With r²SCAN+rVV10, we obtain for Fr3Ca2I2Br5 (#139) an electron effective mass in the ab plane of 0.31 m₀ and an electron effective mass along c of 0.33 m₀.
Calculations on Ba3ZrF10 (Cmcm) with DFT (r2SCAN) yield a nearest-neighbour bond length d(Zr–F) of 2.05 angstrom and a nearest-neighbour bond length d(Ba–F) of 2.62 angstrom.
Calculations on TaPt9In2 (#123) with DFT (r2SCAN) yield a worst-axis resistivity scaling figure of merit ρ0 × λ of 26.1 ×10⁻¹⁶ Ω m².
With DFT (r2SCAN), we obtain for ZrTi2Pd (#123) a nearest-neighbour bond length d(Ti–Pd) of 2.74 angstrom and a nearest-neighbour bond length d(Zr–Ti) of 2.97 angstrom.
With hybrid DFT (HSE06), we obtain for Ce3UO8 (#166) a computed bandgap Eg for a single spin orientation of 3.76 eV.
Calculations on K2PbSnBr6 (#146) with r²SCAN+rVV10 yield a per-atom electron population of the occupied K(3p) states of 6.0, a mean energy of the filled potassium 3p states measured from the valence band edge of -13.29 eV, a per-atom electron population of the occupied Pb(6s) states of 2.0, a mean energy of the filled lead 6s states measured from the valence band edge of -7.37 eV, a per-atom electron population of the occupied Pb(6p) states of 1.4 and a per-atom electron population of the occupied Sn(5s) states of 1.9.
With r²SCAN+rVV10 shifted to the HSE06 gap, we obtain for CsHI (#71) a real part of the refractive index for E ∥ a at 589 nm of 1.69, a refractive index at 589 nm for light polarized along b of 1.71 and a refractive index nc at 589 nm of 1.68.
Calculations on AuGaTe2 (#1) with r²SCAN+rVV10 yield a me* at 17° from [1−1−1] of 0.21 m₀, an electron effective mass at 14° from the b axis of 0.38 m₀ and a me* at 19° from [101] of 1.0 m₀.